Calculated properties

At the PET-OMat-S (machine-learned potential) level, Mn8SeTe7 [P3m1] (remark: not the ground state) shows a min. optical phonon freq. at Γ (imag. as negative) of 16.33 1/cm.
At the DFT (r2SCAN) level, VSr3PO8 [R3m] shows a min. optical phonon freq. at Γ (imag. as negative) of -63.83 1/cm, an orientationally averaged electronic relative permittivity εr,∞ of 3.292, a directionally averaged long-wavelength refractive index of 1.815 and a signed birefringence (nε − nω) of 0.007.
According to DFT-PBEsol, AgLaOSe [P4/nmm] has a min. optical phonon freq. at Γ (imag. as negative) of 46.72 1/cm.
At the MACE-MPA-0 (machine-learned potential) level, Al2Cr [P6/mmm] shows a min. optical phonon freq. at Γ (imag. as negative) of -93.62 1/cm.
At the DFT (LDA) level, B2 PdAl [Pm-3m] (+1.2% biaxial strain in the (001) plane) (remark: doubtful: the k-mesh, or the interpolation on it, may be too coarse) shows a min. optical phonon freq. at Γ (imag. as negative) of 236.4 1/cm.
According to hybrid DFT (HSE06), HfMgO3 [Cmcm] has a min. optical phonon freq. at Γ (imag. as negative) of -87.29 1/cm.
According to PET-MAD-S 1.6 (machine-learned potential), Zn3MgS4 [R3m] has a min. optical phonon freq. at Γ (imag. as negative) of 53.78 1/cm.
At the PET-MAD-S 1.6 (machine-learned potential) level, CuSnBi [P63mc] (at 1 GPa) shows a min. optical phonon freq. at Γ (imag. as negative) of 35.37 1/cm.
At the MACE-MPA-0 (machine-learned potential) level, L12 Ni3Mn [Pm-3m] (-1.6% biaxial strain in the (001) plane) shows a min. optical phonon freq. at Γ (imag. as negative) of 191.2 1/cm.
According to SG4, In6P3AsSb2 [P3m1] (-1% uniaxial strain along [1-100]) has a min. optical phonon freq. at Γ (imag. as negative) of 19.95 1/cm.
According to PET-OMat-S (machine-learned potential), In4AlGaN6 [Pm] has a min. optical phonon freq. at Γ (imag. as negative) of 80.62 1/cm.
According to DFT (r2SCAN), BaGeS2 [Pm] has a min. optical phonon freq. at Γ (imag. as negative) of 86.35 1/cm, a κl,avg (300 K) of 2.017 W m⁻¹ K⁻¹ and a lattice thermal conductivity (κxx + κyy + κzz)/3 at 300 K with one isotope per element of 2.034 W m⁻¹ K⁻¹.
According to Stillinger-Weber (force field), Hg3Zn2Te5 [I-4m2] (+2.4% uniaxial strain along [001], other dimensions held) has a min. optical phonon freq. at Γ (imag. as negative) of 31.67 1/cm.
According to DFT-PBEsol, Ga3AlCaO7 [P1] (+2% uniaxial strain along [010], other dimensions held) has a min. optical phonon freq. at Γ (imag. as negative) of 82.93 1/cm.
According to DFT (LDA), CsCl-type InPd (-1% biaxial strain in the (111) plane) has a min. optical phonon freq. at Γ (imag. as negative) of 141.3 1/cm.
At the DFT (r2SCAN) level, SnCu4SiS6 [Cm] (-3.6% biaxial strain in the (001) plane, other dimensions held) shows a min. optical phonon freq. at Γ (imag. as negative) of 60.84 1/cm.
According to hybrid DFT (HSE06), PbSr3O4 [Amm2] has a min. optical phonon freq. at Γ (imag. as negative) of -148.9 1/cm.
According to DFT-PBEsol, Li2RbF3 [I4/mmm] has a min. optical phonon freq. at Γ (imag. as negative) of 99.46 1/cm, an orientationally averaged electronic relative permittivity εr,∞ of 2.194, a κl,avg (300 K) of 3.107 W m⁻¹ K⁻¹, a basal-plane (⊥ c) lattice thermal conductivity at T = 300 K of 3.661 W m⁻¹ K⁻¹, a c-axis phonon thermal conductivity κph at T = 300 K of 1.997 W m⁻¹ K⁻¹ and a lattice thermal conductivity (κxx + κyy + κzz)/3 at 300 K with one isotope per element of 3.115 W m⁻¹ K⁻¹.
At the DFT (LDA) level, AlCd2AuSe4 [I-42m] shows a min. optical phonon freq. at Γ (imag. as negative) of 17.39 1/cm.
According to MACE-MPA-0+D3(BJ) (machine-learned potential), CN [Pnnm] has a min. optical phonon freq. at Γ (imag. as negative) of 285.3 1/cm.
According to DFT (r2SCAN), carobbiite (KF) (-0.8% biaxial strain in the (111) plane) has a min. optical phonon freq. at Γ (imag. as negative) of 200.7 1/cm.
According to hybrid DFT (HSE06), Al2V [Cmmm] has a min. optical phonon freq. at Γ (imag. as negative) of 219.4 1/cm.
At the DFT (LDA) level, GeF4 [I-43m] (at 2 GPa) shows a min. optical phonon freq. at Γ (imag. as negative) of 145.2 1/cm.
At the hybrid DFT (HSE06) level, Mg3Ni2Cu [Cmmm] shows a min. optical phonon freq. at Γ (imag. as negative) of 46.52 1/cm.
At the DFT-PBEsol level, TlLi2I3 [P-4m2] shows a min. optical phonon freq. at Γ (imag. as negative) of 20.11 1/cm, an orientationally averaged electronic relative permittivity εr,∞ of 4.464 and a directionally averaged long-wavelength refractive index of 2.113.
According to MACE-MPA-0 (machine-learned potential), CuRh2W [I4/mmm] has a min. optical phonon freq. at Γ (imag. as negative) of 114.3 1/cm.
At the rVV10 level, W2Ti2S7Se [P3m1] shows a min. optical phonon freq. at Γ (imag. as negative) of 13.25 1/cm.
At the DFT (r2SCAN) level, B2 MnPd [Pm-3m] (-1.2% biaxial strain in the (001) plane) (remark: not the ground state) shows a min. optical phonon freq. at Γ (imag. as negative) of 198.4 1/cm.
According to DFT (r2SCAN), ScHgRbF6 [P312] (+2.4% uniaxial strain along [11-20]) has a min. optical phonon freq. at Γ (imag. as negative) of 43.17 1/cm, an orientationally averaged electronic relative permittivity εr,∞ of 2.146 and a directionally averaged long-wavelength refractive index of 1.465.
At the rVV10 level, TiN2O6F2 [P-3] shows a min. optical phonon freq. at Γ (imag. as negative) of 119.9 1/cm.
According to PET-OMat-S (machine-learned potential), ZrMo4 [R-3m] has a min. optical phonon freq. at Γ (imag. as negative) of 185.6 1/cm.
At the DFT-PBEsol level, Pt2TiZrSi2 [P-4m2] shows a min. optical phonon freq. at Γ (imag. as negative) of 104.9 1/cm.